compound  symmetry  system  functional  remark  formation energy [eV]
trigonal Sn₃Ge₄Si₅  P3m1, #156  neutral silicon-site vacancy (site 1 of 5), 36-atom cell, from the pure elements  r2SCAN+rVV10  doubtful: it includes the strain energy of another functional's geometry  3.06
orthorhombic Ta₂WMoSe₈  Pmm2, #25  neutral tantalum-site vacancy (site 2 of 2), 24-atom cell, from the pure elements  vdW-DF-C09  doubtful: it includes the strain energy of another functional's geometry  4.59
rhombohedral NaInSe₂  R-3m, #166  neutral sodium-on-indium antisite defect, 28-atom cell, from the pure elements  PBE  doubtful: it includes the strain energy of another functional's geometry  1.31
HfZrCrN3  P3m1  neutral N interstitial, 36-atom cell, from the pure elements  PBE  -  2.90
monoclinic WMo₂S₃Se₃  Cm, #8  neutral copper interstitial defect, 27-atom cell, from the pure elements  r2SCAN+rVV10  doubtful: it includes the strain energy of another functional's geometry  1.83
cubic perovskite rubidium cadmium trifluoride  -  neutral cadmium self-interstitial, 40-atom cell, from the pure elements  PBE  doubtful: it includes the strain energy of another functional's geometry  3.44
triclinic CSi₇  P1, #1  neutral silicon-on-carbon antisite defect, under -0.75% of biaxial strain in the (001) plane (on the ordered crystal's own axes), 32-atom cell, C-rich  PET-OMat-S (machine-learned potential)  -  -0.80
AlB5N6  R3  neutral N vacancy (site 1 of 4), 48-atom cell, from the pure elements  PBEsol  -  7.11